Formula & Space group & Case & Theory & Remark & Orbital magnetoresistance with the field perpendicular to the current (three-axis average, field × mean free path = 100 T nm) [%] & Orbital magnetoresistance with the field perpendicular to the current (three-axis average, field × mean free path = 1000 T nm) [%] & Longitudinal Lorentz-force magnetoresistance Δρ/ρ_0 (three-axis mean, B × mean free path = 100 T nm) [%] & Longitudinal Lorentz-force magnetoresistance Δρ/ρ_0 (three-axis mean, B × mean free path = 1000 T nm) [%] \\
\hline
magnesium iridium arsenide (Mg4Ir7As6) & Im-3m & after r2SCAN structural relaxation & LAK + Boltzmann transport with a constant mean free path & not checked against measurements & 3.0 & 47 & 1.7 & 20 \\
niobium rhodium silicide (NbRhSi) & Pnma & r²SCAN meta-GGA geometry, axes labelled c, a, b from longest to shortest & LAK + Boltzmann transport with a constant mean free path & not checked against measurements & 2.8 & 96 & 1.4 & 29 \\
La4MgIr intermetallic & F-43m & after r2SCAN structural relaxation & LAK + Boltzmann transport with a constant mean free path & not checked against measurements & 3.5 & 94 & 1.4 & 17 \\
Y3Ir intermetallic & Pnma & geometry optimized at the r²SCAN level, axis convention c < a < b & PBEsol + Boltzmann transport with a constant mean free path & not checked against measurements & 4.7 & 100 & 2.0 & 30 \\
lutetium platinum silicide (LuPt2Si2) & I4/mmm & after r2SCAN structural relaxation & r2SCAN + Boltzmann transport with a constant mean free path & not checked against measurements & 0.85 & 32 & 0.32 & 11 \\
Lu3Ru intermetallic & Pnma & geometry optimized at the r²SCAN level, axis convention c < a < b & r2SCAN+SOC + Boltzmann transport with a constant mean free path & not checked against measurements & 5.0 & 120 & 2.0 & 37 \\
tungsten nickel boride (W2NiB2) & Immm & relaxed using the r2SCAN functional, a the shortest axis and c the longest & r2SCAN+SOC + Boltzmann transport with a constant mean free path & not checked against measurements & 2.6 & 100 & 0.90 & 21 \\
scandium nickel germanide (Sc9Ni5Ge8) & Immm & relaxed using the r2SCAN functional, a the shortest axis and c the longest & r2SCAN+SOC + Boltzmann transport with a constant mean free path & not checked against measurements & 2.3 & 64 & 1.0 & 22 \\